First-principles data

Crystal  System  Method  Remark  Result
free pair of neutral niobium and antimony atoms  collision: head-on, energy: CM frame, electronic state: lowest found  scalar-relativistic Hartree-Fock  not checked against measurements  closest-approach distance at 1 eV 2.274 Å; closest-approach distance at 3 eV 2.114 Å; closest-approach distance at 10 eV 1.838 Å; closest-approach distance at 30 eV 1.557 Å; closest-approach distance at 100 eV 1.240 Å; closest-approach distance at 300 eV 0.956 Å
Cl transfer from TiCpCl3* to AlH(CH₃)₂* to form TiCpCl2* and AlH(CH₃)₂Cl* on Al-terminated Al₃Ti(110)  -  r2SCAN+rVV10//rev-vdW-DF2  this method puts whole depositions too far uphill; may include the slab's own magnetism  ΔE of reaction with adsorbates at infinite separation -0.99 eV
nonstoichiometric perovskite SrTiO₃ missing 1 Ti and 2 O per 4-formula-unit supercell  lowest-energy config. found, stress = 0, SG P1, pseudocubic a ≤ b ≤ c, single domain, 0 K, const. strain  r2SCAN+rVV10 with PBEsol's Born charges and ε∞  this method missed its lab check; functionals disagree on whether it's polar; the cell is polar, so this may be a frozen ferroelectric's response; omits the quantum motion that keeps real SrTiO3 non-polar  lowest principal static dielectric constant 21.5; second-largest principal static dielectric constant 31.1; maximum principal static relative permittivity 60.0
the gas-phase abstraction Pt(acac)2 + H → Pt(CH3C(O)CHC(CH2)O)(acac) + H2  acac: acetylacetonate  ωB97X-D3(BJ)  -  298 K reaction entropy at 1 bar 24.3 J/(mol K); zero-point energy correction to the reaction enthalpy -8.6 kJ mol⁻¹
Ru single atom on a free-standing 1H-WSe₂ monolayer with a single O-for-Se substitution in the top Se layer  -  r2SCAN+rVV10  this method missed its lab check  E_TS (through-sheet penetration, free atom = 0) -0.68 eV; energy change on moving one Ru atom from the bulk to the transition state for crossing the sheet 6.00 eV; energy of the penetration transition state referenced to the adatom on the pristine sheet 1.50 eV
amorphous In-Ga-Zn oxide (In:Ga:Zn = 2:1:2)  O atom (neighbours Ga at 1.85 Å (which has 3 O), Ga at 1.88 Å (5 O), Zn at 2.11 Å (4 O), Zn at 2.14 Å (5 O); 3.43 Å from the defect) at an O vacancy (charge +1; the missing O was bonded to 1 In, 1 Ga and 1 Zn; nearest metals Ga at 1.9 Å, Zn at 2.1 Å, Zn at 2.6 Å, In at 3.0 Å and Ga at 3.7 Å)  DFT (r2SCAN)  not checked against measurements; a learned potential made the glass; this form is never the stable one in HSE06  isotropic hyperfine interaction constant of the ¹⁷O nucleus -31.2 MHz; smallest-magnitude principal component of the oxygen-17 hyperfine interaction -20.0 MHz; principal ¹⁷O hyperfine coupling constant of intermediate magnitude -20.1 MHz; ¹⁷O hyperfine principal value (largest in magnitude) -53.7 MHz
Cl on O's site in amorphous In-Zn oxide (In:Zn = 2:1)  at an O site originally bonded to In at 2.10 Å, In at 2.18 Å, In at 2.26 Å, In at 2.26 Å  hybrid DFT (HSE06)  a learned potential made the glass; not checked against measurements; one site in one model; the ion has left its site, so it's more like an interstitial near a neutral vacancy  (+1/−1) level's depth below the conduction band minimum -0.98 eV
polar orthorhombic (Pca21) HfO₂ with Pb on 6.25% of the cation sites and compensating vacancies on 3.12% of the O sites  zero external stress, single Hf₃₀Pb₂O₆₂ SQS cell, lowest-lying free (unconstrained) switching path found, 32-f.u. cell  r2SCAN+rVV10  -  V_TS per cation 33.12 Å^3; theoretical band gap (at the transition state) 3.41 eV
gas-phase reaction SiMe3(OMe) + NH3 → SiMe2(NH2)(OMe) + CH4  -  PBE0-D3(BJ)  not checked against measurements; the barrier from the reactants' complex may be much higher  enthalpy of activation, ΔH‡, at T = 298 K for a single step, with separated reactants as the zero of enthalpy 185.5 kJ mol⁻¹; entropy change from separated reactants to the transition state of one step (298 K, 1 bar) -154 J/(mol K)
bare Ru(0001)  ordered monolayer of the phosphonic acid C12H11O3P (R-PO(OH)2 → RPO3H* + ½ H2, R = biphenyl-4-yl), 4.54 molecules per nm², 2 per cell  BEEF-vdW on rev-vdW-DF2 geometries  this kind of calculation missed its lab check; such changes were mostly too negative  work function shift relative to the uncoated surface -2.60 eV
hydroxylated monoclinic ZrO2(-111), with 4.5 bridging OH per nm²  reaction O-H* + MoCl5 → O-MoCl4* + HCl at a full inhibitor layer of aniline (bound by aniline + OH* → C6H6N* + H2O; 2.3 per nm²), 1.33 nm² cell, gas at 10 Pa  transition-state theory on optB88-vdW//r2SCAN+rVV10  not checked against measurements; from a constrained structure, not a true saddle; the separated products may be too high; with estimated vibrations  log10 of the net rate per site in s⁻¹ at 250 °C, ignoring competing reactions 0.3; log10 of the net rate per site in s⁻¹ at 400 °C, ignoring competing reactions 2.8; log10 of the net rate per site in s⁻¹ at 550 °C, ignoring competing reactions 2.5
titanium at the coincidence-lattice interface of ruthenium (0001) with the nitrogen-terminated (111) face of TiN  1.01 nm² of interface per solute atom, surface cell ratio 16:13, relative rotation 13.9°, residual TiN strain 0.3% / 0.3%  DFT (r2SCAN)  not checked against measurements; an idealized interface, with no sites tried inside the TiN  free-surface segregation energy in ruthenium, solute on the Ru fracture surface, referenced to a bulk substitutional site (negative if bound) -0.54 eV
In-Ga-Zn oxide (amorphous, 1:2:1 metal atomic ratio)  O atom (bonded to 1 In, 2 Ga and 1 Zn; 3.87 Å from the defect) at an O vacancy holding one H (charge -1; as H on metal; the missing O was bonded to 3 Ga; nearest metals Ga at 1.4 Å, Zn at 2.0 Å, Ga at 2.3 Å, Zn at 3.0 Å and Ga at 3.2 Å)  LAK on r2SCAN geometries  such values missed their lab check; a learned potential made the glass; metals trap two of the electrons, and in HSE06 such forms are almost never as stable as charge +1  nuclear quadrupole coupling constant C_Q of ¹⁷O 2.53 MHz
MgO in the rock-salt structure with Be occupying 1 of the 16 Mg sites in the cell  vanishing stress tensor  r2SCAN+rVV10  not checked against measurements  formation energy from 0.937 MgO (rock salt) + 0.063 BeO (wurtzite) 106.1 meV per formula unit
methylated amorphous SiO₂ as a model for SiOCH, with 2.8 Si–CH₃ nm⁻² and 1.4 OH nm⁻²  reaction [CO2]H* + RuO4 → [CO2]ORuO2(OH)* at a full inhibitor layer of HCOOH (bound by HCOOH + OH* → CHO2* + H2O; 1.4 per nm²), surface cell area 1.45 nm²  HSE06-D3(BJ)//r2SCAN+rVV10  not checked against measurements; one patch of a glass that a learned potential made; the slab may have a lower form  TS energy relative to separated reactants 0.30 eV; surface reaction barrier starting from the adsorbed state 0.91 eV; ΔE_r for forming the adsorbed products from the non-interacting reactants -2.81 eV
wurtzite-type AlN with lanthanum substituted on 33.3% of the cation sites  unstressed single-domain crystal, disorder represented by a single Al₃₂La₁₆N₄₈ quasirandom cell  r2SCAN+rVV10  not checked against measurements  stiffness tensor element c11 201 GPa; stiffness tensor element c12 114 GPa; stiffness tensor element c13 102 GPa; stiffness tensor element c33 239 GPa; stiffness tensor element c44 43 GPa